## CuAl2 (space group I4/mcm), randomly placed Mo atoms on Al sites, 11.9 per 100 lattice sites, or 18% of the Al sites
r2SCAN on PBEsol geometries results
remark: a cell changed shape, which a film might not allow
estimated relative weight of Cu states in the Fermi-level PDOS: 31 %
estimated relative weight of Al states in the Fermi-level PDOS: 16 %
estimated relative weight of Mo states in the Fermi-level PDOS: 54 %

## NiAl (nickel monoaluminide) (space group No. 221), random substitution of nickel by ruthenium, 2.8 per 100 lattice sites, or 6% of the Ni sites
r2SCAN on PBEsol geometries results
estimated relative weight of Ni states in the Fermi-level PDOS: 85 %
estimated relative weight of Al states in the Fermi-level PDOS: 8 %
estimated relative weight of Ru states in the Fermi-level PDOS: 7 %

## Rh (rhodium metal) (space group No. 225), random substitution of rhodium by molybdenum, 12.0 per 100 lattice sites
r2SCAN on PBEsol geometries results
estimated relative weight of Rh states in the Fermi-level PDOS: 91 %
estimated relative weight of Mo states in the Fermi-level PDOS: 9 %